Simulation summary

formula	system	theory	remark	shortest N-Ir contact [Å]	Bader-analysis charge state of the nitrogen solute (negative = electrons gained) [e]	additional expansion perpendicular to the boundary plane vs. the clean boundary [Å]
N segregated at the fcc Ir Σ5 (310)[001] symmetric tilt GB	at interstitial sites, 4.28 atoms nm⁻² of solute	r2SCAN meta-GGA	the solute changed the boundary's structure	1.94	-0.89	0.22